DFT results

Q: What does ωB97X-D3(BJ) give for gaseous NiMe2(tmeda)⁻ (doublet, in loosely held pieces, anion of: dimethyl(tetramethylethylenediamine)nickel)?
A: The Ni partial atomic charge (Hirshfeld) is -0.06 e and the Hirshfeld spin on Ni is 1.00.